Compound & Symmetry & Case & Theory & Remark & Result \\
\hline
Cd2ZnS3 & No. 44 & S vacancy, site 2b at 0 0.5 0.72 & DD-RSH-CAM & further charges may be stable & transition level above valence band (+2/0) 1.92 eV; transition level below conduction band (+2/0) 1.04 eV \\
ZnInGaO4 & No. 63 & Sn on the In site & HSE06 hybrid DFT & - & transition level above valence band (+1/0) 2.72 eV; transition level below conduction band (+1/0) 0.02 eV \\
Ga7Se10 & No. 155 & F on the Se site, site 9d at 0.59 0 0 & r²SCAN+rVV10 with HSE06 band edges & further charges may be stable & zero phonon line (hole capture at charge -1) 1.35 eV; relaxation energy (hole capture at charge -1) 0.66 eV; mean phonon energy (hole capture at charge -1) 16 meV; lower bound on the Huang Rhys factor (hole capture at charge -1) 41.3; classical barrier to nonradiative capture (hole capture at charge -1) 0.18 eV; emission peak if radiative (hole capture at charge -1) 0.69 eV \\
SnNb5Se8(201) surface & No. 12 & top layer Sn, then Se and, on the other side, top layer Se, then Se and Nb & r2SCAN meta-GGA & - & mean surface energy 0.74 J/m²; mean tensile surface stress averaged over directions 0.8 N/m \\
Ba8Ca2Mg(010) surface & No. 12 & top layer Ba8Ca2Mg, then Ba8Ca2Mg & r2SCAN meta-GGA & - & outer atoms move out from slab middle (Ca) -0.18 Å; outer atoms move out from slab middle (Mg) -0.35 Å \\
BaHf(PO4)2 & C2/m & K on Ba's site & r²SCAN with HSE06 band edges & further charges may be stable & unpaired electrons (charge 0) 1; unpaired electrons (charge -1) 0.00 \\
Ba3SrO4 & No. 65 & Sr-on-Ba antisite defect, site 4f at 0.25 0.25 0.5, in the growth that favours it most & r²SCAN with HSE06 band edges & Its formation energy is below zero at every Fermi level, so either the crystal takes up this defect in bulk, or a competing phase that would limit it isn't listed & formation energy with Fermi level at valence band top (charge +2) 0.11 eV; formation energy with Fermi level at valence band top (charge +1) -0.20 eV; formation energy with Fermi level at valence band top (charge 0) -0.15 eV \\
bixbyite Y2O3 & - & - & r²SCAN with HSE06 band edges & only lower bounds & p type limit above valence band 0.64 eV; n type limit below conduction band 0.02 eV \\